Within ωB97M-V//ωB97X-D3(BJ), the gas-phase dissociation SnCl3I⁻ → SnCl2I⁻ + Cl (remark: not checked against measurements) is found to have a dissociation energy (T = 0 K) of 2.09 eV.
F⁺ elimination from CH₂FBr⁺ in vacuum to yield CH₂Br was studied in ωB97M-V//ωB97X-D3(BJ) (remark: not checked against measurements), where its dissociation energy (T = 0 K) equals 11.43 eV.
the gas-phase dissociation InPhCl2⁺ → InPhCl⁺ + Cl was studied in ωB97M-V//ωB97X-D3(BJ) (remark: not checked against measurements), where its dissociation energy (T = 0 K) equals 1.48 eV.
Within ωB97M-V//ωB97X-D3(BJ), the gas-phase dissociation AlMe(iBu)⁻ → AlMe + iBu⁻ (remark: not checked against measurements) is found to have a dissociation energy (T = 0 K) of 2.55 eV.
the gas-phase dissociation Zr(NH2)3(NMe2)⁻ → Zr(NH2)3 + NMe2⁻ was studied in ωB97M-V//ωB97X-D3(BJ) (remark: not checked against measurements; more diffuse functions might bind the anion more; the ion is at best metastable), where its dissociation energy (T = 0 K) equals 2.67 eV.
Within ωB97M-V//ωB97X-D3(BJ), the gas-phase dissociation TiCl4(NCMe)⁺ → TiCl3(NCMe)⁺ + Cl (NCMe: acetonitrile) (remark: not checked against measurements) is found to have a dissociation energy (T = 0 K) of 0.67 eV.
CF₃⁺ formation via neutral loss of CF₂ from C₂F₅⁺ in the gas phase (parent molecule: pentafluoroethyl radical) was studied in ωB97M-V//ωB97X-D3(BJ) (remark: not checked against measurements), where its dissociation energy (T = 0 K) equals 2.15 eV.
Within ωB97M-V//ωB97X-D3(BJ), the gas-phase dissociation AlH2Ph⁺ → AlH2 + Ph⁺ (remark: not checked against measurements) is found to have a dissociation energy (T = 0 K) of 3.22 eV.
Within ωB97M-V//ωB97X-D3(BJ), the gas-phase dissociation OsO3⁻ → OsO2⁻ + O (remark: not checked against measurements) is found to have a dissociation energy (T = 0 K) of 5.51 eV.
Within ωB97M-V//ωB97X-D3(BJ), the gas-phase dissociation HfCl(OEt)⁻ → HfCl⁻ + OEt (remark: not checked against measurements; a structure keeps a stray imaginary mode) is found to have a dissociation energy (T = 0 K) of 5.64 eV.
Within ωB97M-V//ωB97X-D3(BJ), the gas-phase dissociation C2HF3⁺ → CHF=CF⁺ + F (parent molecule: trifluoroethylene) (remark: not checked against measurements; a ground state's spin is unsure) is found to have a dissociation energy (T = 0 K) of 5.34 eV.
the gas-phase dissociation Bi(OMe)⁻ → Bi + OCH3⁻ was studied in ωB97M-V//ωB97X-D3(BJ) (remark: not checked against measurements), where its dissociation energy (T = 0 K) equals 2.04 eV.
CuCl⁺ formation via neutral loss of CO from CuCl(CO)⁺ in the gas phase was studied in ωB97M-V//ωB97X-D3(BJ) (remark: not checked against measurements; unsure, as CCSD(T) disagrees), where its dissociation energy (T = 0 K) equals 1.63 eV.
the gas-phase dissociation WMe4⁺ → WMe3⁺ + CH3 was studied in ωB97M-V//ωB97X-D3(BJ) (remark: not checked against measurements; a ground state's spin is unsure), where its dissociation energy (T = 0 K) equals 3.32 eV.
Within ωB97M-V//ωB97X-D3(BJ), the gas-phase dissociation GeF4(OMe2)⁺ (in loosely held pieces) → GeF4⁺ + Me2O (remark: not checked against measurements) is found to have a dissociation energy (T = 0 K) of 5.14 eV.
Within ωB97M-V//ωB97X-D3(BJ), the gas-phase dissociation BFBr⁻ → BBr⁻ + F (remark: not checked against measurements) is found to have a dissociation energy (T = 0 K) of 7.03 eV.
the gas-phase dissociation SnH2Me2⁺ → SnHMe2⁺ + H was studied in ωB97M-V//ωB97X-D3(BJ) (remark: not checked against measurements), where its dissociation energy (T = 0 K) equals 0.74 eV.
the gas-phase dissociation AlCl(OSiMe3)⁺ (rearranged) → AlCl⁺ + OSiMe3 was studied in ωB97M-V//ωB97X-D3(BJ) (remark: not checked against measurements), where its dissociation energy (T = 0 K) equals 6.14 eV.
Within ωB97M-V//ωB97X-D3(BJ), the gas-phase dissociation CuCp(thf)⁺ → CuCp + THF⁺ (thf: tetrahydrofuran) (remark: not checked against measurements; the double hybrid and the other functionals disagree) is found to have a dissociation energy (T = 0 K) of 3.79 eV.
the gas-phase reaction TeO₂⁻ → TeO⁻ + O was studied in ωB97M-V//ωB97X-D3(BJ) (remark: not checked against measurements; unsure, as CCSD(T) disagrees), where its dissociation energy (T = 0 K) equals 4.14 eV.
Within ωB97M-V//ωB97X-D3(BJ), the gas-phase dissociation NsBu2⁻ → CH3CH2CHNCH(CH3)CH2CH3 + CH3⁻ (parent molecule: di-sec-butylaminyl radical) (remark: not checked against measurements) is found to have a dissociation energy (T = 0 K) of 1.59 eV.
Within ωB97M-V//ωB97X-D3(BJ), the gas-phase dissociation WO2Me2⁻ → WO2Me + CH3⁻ (remark: not checked against measurements) is found to have a dissociation energy (T = 0 K) of 4.80 eV.
ReO₂F⁺ → ReOF⁺ + O (gas phase) was studied in ωB97M-V//ωB97X-D3(BJ) (remark: not checked against measurements), where its dissociation energy (T = 0 K) equals 5.70 eV.
H⁺ elimination from BH₃⁺ in vacuum to yield BH₂ was studied in ωB97M-V//ωB97X-D3(BJ) (remark: not checked against measurements), where its dissociation energy (T = 0 K) equals 6.11 eV.